Simulation summary

Crystal & Symmetry & Method & Remark & Formation energy [eV per atom] \\
\hline
rhombohedral CsKO & R3m & PBEsol+D3(BJ) & doubtful: it includes the strain energy of another functional's geometry & -1.17 \\